| Crystal | Symmetry | Theory | Result |
|---|---|---|---|
| KRb₂Se₄Ta | No. 121 | r2SCAN + spin-orbit coupling | spin-orbit split-off energy 0.19 eV; spin splitting ΔEVB 0.00 meV; conduction-band spin splitting Δc 0.00 meV; conduction-band spin-splitting constant α 0.08 eV Å |
| Sr2ClF3 | P-3m1 | r2SCAN + spin-orbit coupling | spin-orbit split-off energy 0.12 eV; spin splitting ΔEVB 0.00 meV; linear spin-splitting coefficient for holes 0.00 eV Å; conduction-band spin splitting Δc 0.00 meV; conduction-band spin-splitting constant α 0.00 eV Å |
| Ge₂SiSn | No. 122 | r2SCAN + spin-orbit coupling | spin-orbit split-off energy 0.31 eV; spin splitting ΔEVB 0.00 meV; linear spin-splitting coefficient for holes 0.12 eV Å; conduction-band spin splitting Δc 0.00 meV |
| CuInIBr3 | P1 | r2SCAN + spin-orbit coupling | spin-orbit split-off energy 0.10 eV; spin splitting ΔEVB 5 meV; linear spin-splitting coefficient for holes 0.10 eV Å; conduction-band spin splitting Δc 6 meV; conduction-band spin-splitting constant α 0.25 eV Å |
| O₆SnSr₂Ti | No. 225 | r2SCAN + spin-orbit coupling | spin-orbit split-off energy 0.018 eV; spin splitting ΔEVB 0.00 meV; linear spin-splitting coefficient for holes 0.00 eV Å; conduction-band spin splitting Δc 0.00 meV; conduction-band spin-splitting constant α 0.00 eV Å |
| BaHfS₂Se | No. 123 | r2SCAN + spin-orbit coupling | spin-orbit split-off energy 0.13 eV; spin splitting ΔEVB 0.00 meV; linear spin-splitting coefficient for holes 0.00 eV Å; spin-orbit split-off energy of the conduction band 0.22 eV; conduction-band spin splitting Δc 0.00 meV |
| silicon dicarbodiimide | No. 224 | r2SCAN + spin-orbit coupling | spin-orbit split-off energy 0.010 eV; spin splitting ΔEVB 0.00 meV; linear spin-splitting coefficient for holes 0.00 eV Å; conduction-band spin splitting Δc 0.00 meV; conduction-band spin-splitting constant α 0.00 eV Å |
| CaSe₂Sr | No. 129 | r2SCAN + spin-orbit coupling | spin-orbit split-off energy 0.40 eV; spin splitting ΔEVB 0.00 meV; linear spin-splitting coefficient for holes 0.00 eV Å; conduction-band spin splitting Δc 0.00 meV; conduction-band spin-splitting constant α 0.00 eV Å |
| Ca₄OPSb | No. 107 | r2SCAN + spin-orbit coupling | spin-orbit split-off energy 0.32 eV; spin splitting ΔEVB 0.00 meV; conduction-band spin splitting Δc 0.00 meV |
| AcAgBaS₃ | No. 63 | r2SCAN + spin-orbit coupling | spin-orbit split-off energy 0.052 eV; spin splitting ΔEVB 0.00 meV; linear spin-splitting coefficient for holes 0.00 eV Å; conduction-band spin splitting Δc 0.00 meV; conduction-band spin-splitting constant α 0.00 eV Å |
| ClCuGaI₃ | No. 1 | r2SCAN + spin-orbit coupling | spin-orbit split-off energy 0.25 eV; spin splitting ΔEVB 13 meV; linear spin-splitting coefficient for holes 0.27 eV Å; conduction-band spin splitting Δc 23 meV; conduction-band spin-splitting constant α 0.27 eV Å |
| AsPSnZn | No. 9 | r2SCAN + spin-orbit coupling | spin-orbit split-off energy 0.19 eV; spin splitting ΔEVB 15 meV; linear spin-splitting coefficient for holes 0.54 eV Å; conduction-band spin splitting Δc 0.00 meV; conduction-band spin-splitting constant α 0.37 eV Å |
| chalcopyrite ZnGeP2 | I-42d | r2SCAN + spin-orbit coupling | spin-orbit split-off energy 0.071 eV; spin splitting ΔEVB 0.00 meV; conduction-band spin splitting Δc 0.00 meV |
| CaF₅Rh | No. 15 | r2SCAN + spin-orbit coupling | spin-orbit split-off energy 0.14 eV; spin splitting ΔEVB 0.00 meV; linear spin-splitting coefficient for holes 0.00 eV Å; conduction-band spin splitting Δc 0.00 meV; conduction-band spin-splitting constant α 0.00 eV Å |
| Ti3Pd4As4 | I-42m | r2SCAN + spin-orbit coupling | spin-orbit split-off energy 0.13 eV; spin splitting ΔEVB 0.00 meV; linear spin-splitting coefficient for holes 0.05 eV Å; conduction-band spin splitting Δc 0.00 meV |
| BrCl₂K₃ | No. 164 | r2SCAN + spin-orbit coupling | spin-orbit split-off energy 0.39 eV; spin splitting ΔEVB 0.00 meV; linear spin-splitting coefficient for holes 0.00 eV Å; conduction-band spin splitting Δc 0.00 meV; conduction-band spin-splitting constant α 0.00 eV Å |
| As₄BeCdSn₂ | No. 121 | r2SCAN + spin-orbit coupling | spin-orbit split-off energy 0.32 eV; spin splitting ΔEVB 1 meV; linear spin-splitting coefficient for holes 0.32 eV Å; conduction-band spin splitting Δc 2 meV; conduction-band spin-splitting constant α 0.20 eV Å |
| FrO₃Pa | No. 221 | r2SCAN + spin-orbit coupling | spin-orbit split-off energy 1.64 eV; spin splitting ΔEVB 0.00 meV; linear spin-splitting coefficient for holes 0.00 eV Å; conduction-band spin splitting Δc 0.00 meV; conduction-band spin-splitting constant α 0.00 eV Å |
| CuLaSe₂ | No. 156 | r2SCAN + spin-orbit coupling | spin-orbit split-off energy 0.14 eV; spin splitting ΔEVB 0.00 meV; linear spin-splitting coefficient for holes 0.08 eV Å; conduction-band spin splitting Δc 0.00 meV |
| OP₂Sr₄ | No. 64 | r2SCAN + spin-orbit coupling | spin-orbit split-off energy 0.056 eV; spin splitting ΔEVB 0.00 meV; linear spin-splitting coefficient for holes 0.00 eV Å; conduction-band spin splitting Δc 0.00 meV; conduction-band spin-splitting constant α 0.00 eV Å |
| Br₄Cl₃SSc₃ | No. 156 | r2SCAN + spin-orbit coupling | spin-orbit split-off energy 0.32 eV; spin splitting ΔEVB 0.00 meV; conduction-band spin splitting Δc 0.00 meV |
| SSe₂Zn₃ | No. 9 | r2SCAN + spin-orbit coupling | spin-orbit split-off energy 0.28 eV; spin splitting ΔEVB 0.00 meV; conduction-band spin splitting Δc 0.00 meV |
| FK₃Po | No. 221 | r2SCAN + spin-orbit coupling | spin-orbit split-off energy 2.19 eV; spin splitting ΔEVB 0.00 meV; linear spin-splitting coefficient for holes 0.00 eV Å; conduction-band spin splitting Δc 0.00 meV; conduction-band spin-splitting constant α 0.00 eV Å |
| As₃Ca₃Ga | No. 64 | r2SCAN + spin-orbit coupling | spin-orbit split-off energy 0.27 eV; spin splitting ΔEVB 0.00 meV; linear spin-splitting coefficient for holes 0.00 eV Å; conduction-band spin splitting Δc 0.00 meV; conduction-band spin-splitting constant α 0.00 eV Å |
| As₂BaHgSr | No. 36 | r2SCAN + spin-orbit coupling | spin-orbit split-off energy 0.25 eV; spin splitting ΔEVB 6 meV; linear spin-splitting coefficient for holes 0.35 eV Å; conduction-band spin splitting Δc 0.00 meV; conduction-band spin-splitting constant α 0.26 eV Å |
| AlCl₆Fr₂Rb | No. 225 | r2SCAN + spin-orbit coupling | spin-orbit split-off energy 0.065 eV; spin splitting ΔEVB 0.00 meV; linear spin-splitting coefficient for holes 0.00 eV Å; conduction-band spin splitting Δc 0.00 meV; conduction-band spin-splitting constant α 0.00 eV Å |
| La₃LiS₇Si | No. 173 | r2SCAN + spin-orbit coupling | spin-orbit split-off energy 0.14 eV; spin splitting ΔEVB 0.00 meV; linear spin-splitting coefficient for holes 0.05 eV Å; conduction-band spin splitting Δc 0.00 meV |
| AcCa₂NaS₄ | No. 10 | r2SCAN + spin-orbit coupling | spin-orbit split-off energy 0.070 eV; spin splitting ΔEVB 0.00 meV; linear spin-splitting coefficient for holes 0.00 eV Å; conduction-band spin splitting Δc 0.00 meV; conduction-band spin-splitting constant α 0.00 eV Å |
| delta-uranium(VI) oxide | - | r2SCAN + spin-orbit coupling | spin-orbit split-off energy 1.83 eV; spin splitting ΔEVB 0.00 meV; linear spin-splitting coefficient for holes 0.00 eV Å; conduction-band spin splitting Δc 0.00 meV; conduction-band spin-splitting constant α 0.00 eV Å |
| Pb3CdF8 | Pm-3m | r2SCAN + spin-orbit coupling | spin-orbit split-off energy 0.010 eV; spin splitting ΔEVB 0.00 meV; linear spin-splitting coefficient for holes 0.00 eV Å; conduction-band spin splitting Δc 0.00 meV; conduction-band spin-splitting constant α 0.00 eV Å |
| Li3PdGa3O8 | R-3m | r2SCAN + spin-orbit coupling | spin-orbit split-off energy 0.072 eV; spin splitting ΔEVB 0.00 meV; linear spin-splitting coefficient for holes 0.00 eV Å; conduction-band spin splitting Δc 0.00 meV; conduction-band spin-splitting constant α 0.00 eV Å |
| Cu3I2Cl | Imm2 | r2SCAN + spin-orbit coupling | spin-orbit split-off energy 0.22 eV; spin splitting ΔEVB 0.00 meV; linear spin-splitting coefficient for holes 0.08 eV Å; conduction-band spin splitting Δc 0.00 meV |